Calculated properties

gas-phase reaction [IrCl(PF3)2]2 → 2 IrCl(PF3)2 / ωB97M(2)//PBE0-D3(BJ) (remark: not checked against measurements) / heat of dissociation at 298 K 251.3 kJ mol⁻¹